Simulation summary

Calculations on an O atom (of a hydroxyl; neighbours Zn at 2.02 Å (which has 3 O), Zn at 2.14 Å (5 O), In at 2.37 Å (6 O); H at 0.966 Å; 0.97 Å from the defect) at interstitial H (charge -1; as a hydroxyl; nearest metals Zn at 2.5 Å, Ga at 2.7 Å, Zn at 2.7 Å, In at 2.8 Å and Zn at 2.8 Å) in amorphous InGaZnO4 with r2SCAN (remark: not checked against measurements; a learned potential made the glass; metals trap two of the electrons, and in HSE06 such forms are almost never as stable as charge +1; includes a lasting rearrangement of the glass; without the cell's charged background, about 0.2 eV higher per unit of positive charge; with the core hole its sign may differ) yield an initial-state O 1s core-level shift (CLS) from the mean O binding energy in the defect-free film of 0.47 eV and an O 1s BE shift (initial state only, same atom, defective minus pristine) of 0.69 eV.